DFT results

Formula; Space group; Case; Theory; Remark; Result
monoclinic Ga3Cu2Zr2; #11; neutral antisite Ga on the Zr sublattice (9-fold site), 28-atom host supercell, chemical potentials taken from the elemental phases; PET-OMAD-S (machine-learned potential); -; formation energy 2.52 eV
ZrRhGe; Pnma; (010) surface, 8.0 Å film; PBEsol; -; surface energy 2.29 J/m²
monoclinic GaY6Te5; #12; -; MS1; doubtful: it includes the strain energy of another functional's geometry; formation energy -1.35 eV per atom
orthorhombic HgCd2Se3; #44; -; SCAN; -; "theoretical widest gap near the Fermi level 0.269 eV; theoretical gap between filled and empty levels 0.269 eV"
Pd7Cu5; -; (100) film, about 7 Å thick ({10-10} on the underlying hexagonal axes), with Ni for the outermost Cu; PBEsol; -; "mean distance to the nearest neighbour 2.536 Å; height between the outermost atoms 5.508 Å; distance from a replaced site to the nearest atom of the rest of the film 2.441 Å"
rhombohedral AlCrF6; #148; (11-20)-oriented surface, slab thickness = 12.4 Å; r²SCAN; -; ionization potential 8.42 eV
tetragonal Ga3Rh4Hf; #123; Zn atom occupying a Ga lattice site (site 2 of 3), 1 out of 12; PBEsol; -; substitution energy 0.12 eV
tetragonal Pd3Hf5; #123; (110)-oriented surface, slab thickness = 6.9 Å; PBEsol; -; density of states within about 0.2 eV of the Fermi level 1.172 states/eV per atom
YAuOSe; Cmme; N substituting for O, 1 in 8; HSE06; doubtful: the k-mesh, or the interpolation on it, may be too coarse; theoretical widest gap near the Fermi level 1.228 eV
tetragonal Pt2MnZr; #119; (100)-oriented surface, slab thickness = 7.8 Å; vdW-DF-C09; -; net magnetic moment 0.92 μB per atom
monoclinic La8P4Se3; #12; -; HSEsol; -; theoretical band gap 0.00 eV
tetragonal WTa3HfC5; #107; -; PET-OMat-S (machine-learned potential); -; lowest optical phonon at the zone centre (negative if imaginary) 74.60 cm⁻¹
triclinic RhIr3P8; #1; -; r²SCAN; -; formation energy -0.81 eV per atom
hexagonal Zn6Ti2Sc; #191; -; OFR2; -; density of states within about 0.2 eV of the Fermi level 0.801 states/eV per atom
nickeline (NiAs); P63/mmc; neutral As vacancy, 32-atom cell; PBEsol; -; density of states within about 0.4 eV of the Fermi level 0.584 states/eV per atom
monoclinic NaHClBr; #8; -; PET-OMAD-S (machine-learned potential); -; volume 25.7 Å³ per atom
hexagonal ZnV4GeC2; #187; (11-20)-oriented surface, slab thickness = 7.3 Å; HSE06; -; density of states within about 0.2 eV of the Fermi level 0.462 states/eV per atom
Cu3Al; P3m1; -; PET-MAD-S 1.6 (machine-learned potential); -; volume 12.4 Å³ per atom
skutterudite rhodium triphosphide; -; neutral interstitial Ar atom, 32-site supercell; r²SCAN; -; largest shift of a host atom 0.019 Å
orthorhombic Cr3Mo5N8; #25; neutral vacant Cr site (site 2 of 2), 32-site supercell; r²SCAN; -; "density of states within about 0.4 eV of the Fermi level 0.397 states/eV per atom; spin polarisation near the Fermi level 10.70 %; net spin moment of the cell 7.625 μB; largest spin moment on one atom 2.017 μB"
tetragonal Ni2FeMn3; #123; -; LDA+SOC; -; net magnetic moment 1.85 μB per atom
Pt3SSe2Te3; Cm; sheet, 1 layer; OFR2; doubtful; electron affinity 4.77 eV
rhombohedral Al6Pt2W3Nb; #160; -; revTPSS; -; density of states within about 0.4 eV of the Fermi level 0.361 states/eV per atom
monoclinic ordered WS1.4Se0.6; #8; free-standing 2D crystal, 1 ML; r2SCAN+D3(BJ)-ATM+SOC; doubtful; electron affinity 3.78 eV
tetragonal Ag3SiTe4; #121; -; MACE-MPA-0 (machine-learned potential); without LO-TO splitting; highest zone-center phonon frequency 301 cm⁻¹
Heusler InPd2Er; -; neutral antisite In on the Er sublattice, 32-atom host supercell, chemical potentials taken from the elemental phases; PET-OMat-S (machine-learned potential); -; formation energy 1.22 eV
Li8Be4SnGe3; P-43m; -; PBEsol; -; volume 12.6 Å³ per atom
rhombohedral SnInAu2; #160; (11-20)-oriented surface, slab thickness = 7.9 Å; HISS; -; work function 4.41 eV
monoclinic As2Sb2TeSe2; #6; -; LDA; doubtful: it includes the strain energy of another functional's geometry; energy of mixing from As2Sb2Te3 and As2Sb2Se3 in the R-3m structure 16.62 meV/atom
monoclinic Pd2La8Se2SO3; #12; -; PBEsol; -; formation energy -1.91 eV per atom
rhombohedral Al4Ni2Co; #166; -; HSE06; doubtful: it includes the strain energy of another functional's geometry; formation energy -0.61 eV per atom
C11b molybdenum digermanide; -; Mn atom occupying a Ge lattice site, 25% Mn substitution; HSE06; -; "density of states within about 0.4 eV of the Fermi level 0.397 states/eV per atom; spin polarisation near the Fermi level 54.69 %; net spin moment of the cell 3.198 μB; largest spin moment on one atom 4.160 μB"